* MnFe2O4 (space group R3m), transition: Curie: r2SCAN disordered spins, mean field mean-field Curie temperature from disordered local moments 1250 K
* LaMn2AcO6 (space group R32), transition: Curie: PBE disordered spins, mean field mean-field Curie temperature from disordered local moments 678 K
* TiNiSi-type MnCoSi, transition: Curie: PBE disordered spins, mean field mean-field Curie temperature from disordered local moments 500 K
* TaCo2Ir (space group P4/mmm), transition: Curie: r2SCAN disordered spins, mean field mean-field Curie temperature from disordered local moments 173 K
* Cu3Mn4ThO12 (space group Im-3), transition: Curie: r2SCAN disordered spins, mean field mean-field Curie temperature from disordered local moments 2354 K
* Fe3Rh (space group Fm-3m), transition: Curie: PBE disordered spins, mean field mean-field Curie temperature from disordered local moments 1543 K
* MnRhAs (space group Pnma), transition: Curie: PBE disordered spins, mean field mean-field Curie temperature from disordered local moments 904 K